Calculated properties

r²SCAN gives Sr2Pt5Au5 [Pmmm] a resistivity–mean free path product along the worst axis of 23.6 ×10⁻¹⁶ Ω m².
r²SCAN predicts that tetragonal Hf₂Pt₃ [I4/mmm, #139] has an average interband dielectric loss factor ε″ over the 800–2500 nm band of 20.
GW (G0W0 from r²SCAN) gives orthorhombic HgCd₂Te₂Se [Cmc2₁, #36] a calculated E_g^dir of 1.04 eV, a spectral weight of the quasiparticle peak at the VBM of 0.73, a Z_CBM of 0.76, a calculated E_g^SOC of 0.85 eV and a calculated lowest direct energy gap with spin–orbit effects of 0.85 eV.
r²SCAN gives Ba3Pt7Cu2 [R-3m] a shear modulus of elasticity of 47.4 GPa, a modulus of elasticity in tension of 126 GPa, a Poisson's ratio σ of 0.33, a density of 13.4 g/cm³, a bulk modulus (K) of 124 GPa and a universal elastic anisotropy index of 0.08.
r²SCAN gives hexagonal Hf₆In₂Al [P-62m, #189] an Al quadrupolar coupling constant C_Q (absolute value) of 5.78 MHz and a highest Al NQR frequency of 1.74 MHz.
r²SCAN predicts that monoclinic Li₃DyY₂S₆ [C2/m, #12] has a formation energy from the elements of -2.12 eV/atom.
r²SCAN gives tetragonal LaRh₂Sn₂ [P4/nmm, #129] an average volume per atom of 21.8 Å3/atom.
r²SCAN predicts that C15H15F2NO3 [P-1] has a non-SOC r2SCAN band gap of 2.89 eV.
r²SCAN gives tetragonal BaLa₂MgRu [P4/mmm, #123] a calculated E_gap of 0.00 eV.
r²SCAN predicts that orthorhombic Sc₂RhZn [Pmma, #51] has an EFG tensor eigenvalue V_zz for Rh of -1.98 ×10²¹ V/m², a quadrupole asymmetry parameter for rhodium of 0.16, an EFG tensor eigenvalue V_zz for Zn of -0.78 ×10²¹ V/m², a quadrupole asymmetry parameter for zinc of 0.07, a Zn quadrupolar coupling constant C_Q (absolute value) of 2.31 MHz and a highest Zn NQR frequency of 0.693 MHz.
r²SCAN predicts that rhombohedral BaCa₂Pt₉ [R-3m, #166] has a spectral reflectance R(λ) at 450 nm of 55 %, a spectral reflectance R(λ) at 550 nm of 63 %, a spectral reflectance R(λ) at 633 nm of 62 % and a spectral reflectance R(λ) at 650 nm of 62 %.
r²SCAN predicts that Mg5NiAg2 [Pbam] has a resistivity–mean free path product along the worst axis of 11.5 ×10⁻¹⁶ Ω m².
r²SCAN predicts that orthorhombic HfZr₃Ge₂ [Fmm2, #42] has a density of states at the Fermi energy including spin-orbit interaction of 0.46 per eV per atom.
r²SCAN predicts that triclinic MgSb₂O₂(PO₄)₂ [P1, #1] has a bulk modulus K of 54 GPa.
r²SCAN predicts that orthorhombic SrCa₄Pd [Immm, #71] has an EFG tensor eigenvalue V_zz for Sr of 2.26 ×10²¹ V/m², a quadrupole asymmetry parameter for strontium of 0.55, a Sr quadrupolar coupling constant C_Q (absolute value) of 16.7 MHz, a highest Sr NQR frequency of 2.71 MHz, an EFG tensor eigenvalue V_zz for Pd of 8.02 ×10²¹ V/m² and a quadrupole asymmetry parameter for palladium of 0.53.
r²SCAN predicts that cubic Mg₃Si₆P₈ [P4₃32, #212] has a minimum Si–P interatomic distance of 2.23 Å and a minimum Mg–P interatomic distance of 2.51 Å.
r²SCAN predicts that Rh2Ga [I4/mmm] has a free-carrier plasma energy without interband screening of 5.54 eV, a minimum Drude plasma frequency over polarization directions of 4.50 eV, a lowest plasmon energy of 17.13 eV, a localised surface plasmon Q factor (−ε_1/ε_2) for 633 nm light of 0.12, a solar absorptance of an opaque sample of 35 % and a visible transmittance T_vis at a film thickness of 10 nm of 19 %.
r²SCAN gives orthorhombic Sc₃IrPd₂ [Cmmm, #65] a number of 3d electrons per scandium atom in filled states of 1.8, an E_F-referenced center of mass of the occupied Sc 3d partial DOS of -2.73 eV, a number of 5d electrons per iridium atom in filled states of 8.1, an E_F-referenced center of mass of the occupied Ir 5d partial DOS of -3.08 eV, a number of 4d electrons per palladium atom in filled states of 9.3 and an E_F-referenced center of mass of the occupied Pd 4d partial DOS of -3.72 eV.
r²SCAN predicts that orthorhombic Sr₂SnGe [Amm2, #38] has a minimum Sn–Ge interatomic distance of 2.80 Å and a minimum Sr–Ge interatomic distance of 3.33 Å.
HSE predicts that CsLi2Sb [Pmmn] has a calculated E_g^dir of 1.45 eV, a calculated E_g^SOC of 1.39 eV and a calculated lowest direct energy gap with spin–orbit effects of 1.39 eV.
r²SCAN gives orthorhombic LaIrCuGa₅ [Imm2, #44] a free-carrier plasma energy without interband screening of 4.41 eV, a minimum Drude plasma frequency over polarization directions of 3.77 eV, a lowest plasmon energy of 14.14 eV, a localised surface plasmon Q factor (−ε_1/ε_2) for 633 nm light of 0.07, a solar absorptance of an opaque sample of 39 % and a visible transmittance T_vis at a film thickness of 10 nm of 21 %.
r²SCAN predicts that monoclinic VAsP [C2/m, #12] has an EFG tensor eigenvalue V_zz for V of -2.78 ×10²¹ V/m², a quadrupole asymmetry parameter for vanadium of 0.93, a V quadrupolar coupling constant C_Q (absolute value) of 3.50 MHz, a highest V NQR frequency of 0.679 MHz, an EFG tensor eigenvalue V_zz for As of -6.35 ×10²¹ V/m² and a quadrupole asymmetry parameter for arsenic of 0.42.
r²SCAN predicts that FeRh4Ga3 [P4/mmm] has an electronic DOS at the Fermi energy of 0.28 per eV per atom.
r²SCAN+U predicts that triclinic Yb₂CoOsO₆ [P-1, #2] has a mean Bader charge on ytterbium atoms of 1.95 e, a mean Bader charge on cobalt atoms of 1.42 e, a mean Bader charge on osmium atoms of 2.23 e and a mean Bader charge on oxygen atoms of -1.26 e.